DFT results

Compound & Symmetry & System & Functional & Remark & Result \\
\hline
SrSeO3 & P21/m & La on Sr's site & HSE06 & - & (+1/−1) thermodynamic transition level above the valence band edge 3.68 eV; (+1/−1) thermodynamic transition level below the conduction band edge 1.47 eV \\
GaAl7N8 & Cm & hydrogen at an interstitial site & r2SCAN with HSE06 band edges & - & (+1/−1) thermodynamic transition level above the valence band edge 3.08 eV; (+1/−1) thermodynamic transition level below the conduction band edge 2.14 eV \\
Ba2TiS4 & P2_1/m & lanthanum substitutional on barium, atomic position 2e: 0.21, 0.25, 0.04 & r2SCAN+rVV10 with HSE06 band edges & further charges may be stable & (+1/0) thermodynamic transition level above the valence band edge 2.51 eV; (+1/0) thermodynamic transition level below the conduction band edge 0.79 eV \\
Ca2ZrO4 & Pbam & calcium-on-zirconium antisite & r2SCAN with HSE06 band edges & further charges may be stable & (−1/−2) thermodynamic transition level above the valence band edge 1.71 eV; (−1/−2) thermodynamic transition level below the conduction band edge 3.75 eV \\
leiteite (zinc metaarsenite) & - & germanium substitutional on arsenic, atomic position 4e: 0.01, 0.73, 0.09 & HSE06 & further charges may be stable & (+1/−1) thermodynamic transition level above the valence band edge 2.19 eV; (+1/−1) thermodynamic transition level below the conduction band edge 2.65 eV \\
SrCaSn & Pnma & La on Sr's site & r2SCAN with HSE06 band edges & - & (+1/0) thermodynamic transition level above the valence band edge 0.66 eV; (+1/0) thermodynamic transition level below the conduction band edge 0.01 eV \\
PtSi3P2 & P1 & Se on P's site, site 1a at 0.44 0.68 0.33 & DD-RSH-CAM & further charges may be stable & (+1/0) thermodynamic transition level above the valence band edge 0.79 eV; (+1/0) thermodynamic transition level below the conduction band edge 0.01 eV \\
La3CuO2S3 & Pnma & copper-site vacancy & r2SCAN with HSE06 band edges & further charges may be stable & (0/−1) thermodynamic transition level above the valence band edge 0.12 eV; (0/−1) thermodynamic transition level below the conduction band edge 1.71 eV \\